With HSE06 ΔSCF on r2SCAN+rVV10 geometries, we obtain for a surface O atom (bonded to Hf, and to S of the adsorbate; accepting an H bond from O; 0.2 Å above the adsorbate-free surface's top heavy atom) beside reacted SOCl2 (split into ClOS (on Hf and O) and Cl (on Hf)) on hydroxyl-covered monoclinic HfO2(-111) with OH densities of 2.3 nm⁻² (terminal) and 2.3 nm⁻² (bridging) (adsorbed at a surface density of 0.76 × 10¹⁴ per cm²) (remark: its lab check passed, but had no case like this; other products may be lower) a binding energy E_b of the oxygen 1s level with respect to the vacuum level of the surface without adsorbates (calibrated to one measured line) of 537.94 eV and an O 1s CLS relative to the substrate component of 2.74 eV.
With DD-r2SCAN, we obtain for an As atom occupying an Al lattice site (As_{Al}) in w-aluminum nitride (most stable configuration of each charge state) (remark: not checked against measurements) a transition level (0/2-) above E_v of 5.12 eV, a pressure dependence of the (0/-2) level above E_V, d(E_T − E_V)/dP of 22 meV/GPa and a shift per unit pressure of the (0/-2) trap depth measured from the conduction band edge, E_C − E_T of 22 meV/GPa.
Calculations on the Lu adatom on Al-terminated L12 Al3Lu(110) (lowest-energy termination, no surface reconstruction) with r²SCAN (remark: this method missed its lab check on pure metals' adatoms; its lowest form is Lu on Al's site plus Al adatom; a lower path may exist; uses lower magnetic states in which it wasn't relaxed; this ideal face wouldn't be stable in equilibrium) yield an activation energy for migration along [001] of 1.07 eV, an Arrhenius activation energy for diffusion (formation + migration) in direction [001], stoichiometric material at 300 °C of 1.90 eV and a transition-state energy relative to the unreconstructed defect for migration along [001] of 0.98 eV.
Calculations on the reaction C2H2* → 2 CH* on Rh(111) precovered with 3.0 CHC per nm² (1.01 nm² cell) with RPBE//rev-vdW-DF2 (remark: the clean surface's value is doubtful) yield an E_TS(covered) − E_TS(clean), both relative to the gas phase of 0.40 eV.
Calculations on adsorbed CH3NHC on Ru(0001) with rev-vdW-DF2 yield a net adsorbate charge (Bader partitioning of the electron density) of -0.34 e, an adsorption-induced work function shift Δφ for a surface area of 1.02 nm² per adsorbate of -0.89 eV and a highest harmonic vibrational frequency of the adsorbate of 3366 cm-1.
With LDA, we obtain for tetragonal (P42/nmc) Hf0.5Zr0.5O2 co-doped with La on 6.25% and Al on 6.25% of the cation sites, with compensating vacancies on 3.12% of the O sites (fully relaxed, single Hf14Zr14La2Al2O62 SQS) (remark: not checked against measurements; the tetragonal cell is distorted, and is tetragonal only on average) a shortest cell edge in the pseudocubic setting of 5.061 Å, an intermediate axis length of the pseudocubic unit cell of 5.072 Å and a maximum pseudocubic lattice parameter of 5.091 Å.
Calculations on an In atom (neighbours O at 2.02, 2.14, 2.16, 2.20 and 2.24 Å; nearest metal Zn at 2.99 Å; 2.41 Å from the defect) at an O vacancy (charge +1; the missing O was bonded to 4 In; nearest metals In at 2.2 Å, In at 2.3 Å, In at 2.4 Å, In at 2.5 Å and In at 3.2 Å) in amorphous InGaZnO_x (In/Ga/Zn molar ratio 4/2/3) with HSE06 on r2SCAN geometries (remark: not checked against measurements; a learned potential made the glass; it may ionize in a larger cell; this method's Ga and In couplings were 30 to 70% too small in two measured radicals; the isotropic part lacks core polarization; this form is never the stable one in HSE06) yield a ¹¹⁵In Fermi contact hyperfine coupling of 608 MHz, a ¹¹⁵In HFCC (smallest-magnitude principal component) of 590 MHz, a ¹¹⁵In hyperfine coupling tensor principal component (intermediate in magnitude) of 590 MHz and a principal ¹¹⁵In hyperfine coupling constant of greatest magnitude of 643 MHz.
With harmonic transition-state theory on optB88-vdW//rev-vdW-DF2, we obtain for SiF2I* dissociation to SiFI* + F* on Si-terminated RhSi(011), a MnP-type structure indexed with b < a < c (remark: the same calculation in rev-vdW-DF2 missed its lab check on barriers) a log10(k_f/s⁻¹) at 200 °C of 9.5, a log10(k_f/s⁻¹) at 300 °C of 10.0, a log10(k_f/s⁻¹) at 400 °C of 10.4 and a log10 of the reverse reaction rate per site in s⁻¹ at unit coverages and 300 °C of 6.8.
With LAK on r2SCAN geometries, we obtain for an O atom (bonded to 1 In and 2 Zn; 2.84 Å from the defect) at interstitial H (charge -1; as H on metal; nearest metals Zn at 1.7 Å, In at 1.9 Å, In at 3.4 Å, Zn at 3.5 Å and Ga at 3.5 Å) in reduced-density amorphous InGaZnO4 (ρ = 4.75 g cm⁻³) (remark: such values missed their lab check; a learned potential made the glass; usually not the lowest form at this charge; includes a lasting rearrangement of the glass) a C_Q (e²qQ/h) of ¹⁷O of 3.86 MHz.
With r2SCAN with spin–orbit coupling, we obtain for YPd2Ga (Pnma) (DFT structure at the r2SCAN level, a axis longest and c shortest) a ballistic conductance per unit area across the (111) plane of 0.440 ×10¹⁵ S/m².
Calculations on the isolated neutral Li–Cr diatomic system (zero of energy at infinitely separated atoms, lowest electronic state obtained) with scalar-relativistic r2SCAN (remark: not checked against measurements) yield an interatomic potential at 0.7 Å of 68.69 eV, an interatomic potential at 0.8 Å of 42.84 eV, an interatomic potential at 0.9 Å of 27.03 eV, an interatomic potential at 1 Å of 17.63 eV, an interatomic potential at 1.1 Å of 12.16 eV and an interatomic potential at 1.2 Å of 8.525 eV.
Calculations on interstitial Li at the core of the pure screw threading dislocation with b = [0001] in gallium nitride (P6_3mc) (b = [0001], line direction [0001], lowest-energy core found, one defect every 10.4 Å along the line) with r²SCAN yield a shortest interatomic distance to Li at the core in charge state +1 of 1.84 Å, a Löwdin charge on Li at the dislocation core in charge state +1 of 0.81 e, a lowest-energy site to core center distance (q = +1) of 0.8 Å and a percentage excess in Voronoi volume, in the pristine core, at its preferred site in charge state +1 of 1.9 %.
Calculations on gaseous HfCl3(acac)⁻ (doublet, anion of: (acetylacetonato)trichlorohafnium) with ωB97X-D3(BJ) yield a shortest Hf–Cl bond length (central atom to ligand) of 2.414 Å, a max. central atom-ligand distance d(Hf-Cl) of 2.465 Å, a shortest Hf–O bond length (central atom to ligand) of 1.981 Å, a max. central atom-ligand distance d(Hf-O) of 2.004 Å, a θ_min(Cl–Hf–Cl) of 92 ° and a maximum Cl–Hf–Cl valence angle of 119 °.
Calculations on the reaction SiHCl(g) + H* → SiH2Cl* (insertion in a surface bond) at a surface Si atom on hydrogen-terminated Si(111) surface (in-plane supercell area of 1.15 nm²) with transition-state theory on r2SCAN+rVV10 (remark: not checked against measurements) yield a log10 of the reaction rate per free site (s⁻¹) from the gas phase at 1 Torr and 1000 °C of 4.5.
Calculations on a Zn atom (bonded to 4 O; 3.89 Å from the defect) at interstitial H (charge +1; as a hydroxyl; nearest metals Ga at 2.4 Å, Zn at 2.6 Å, Zn at 2.7 Å, Zn at 2.8 Å and Ga at 3.2 Å) in amorphous In-Ga-Zn oxide (In:Ga:Zn = 1:3:6) with r²SCAN (remark: such values missed their lab check; a learned potential made the glass) yield a ⁶⁷Zn quadrupolar coupling constant C_Q of 15.7 MHz and a η (EFG) of 0.50.
With r2SCAN+rVV10, we obtain for a C atom (in C4H9S; bonded to 3 H and C) of reacted BuSH (split into C4H9S (on W) and H (on W)) on clean W(110) surface (adsorbed at a surface density of 0.88 × 10¹⁴ per cm²) (remark: other products may be lower) a bond length d(C-H) of 1.09 Å, an internuclear distance of the carbon-carbon bond of 1.52 Å and a height along the surface normal, measured from the adsorbate-free slab's topmost heavy atom of 3.9 Å.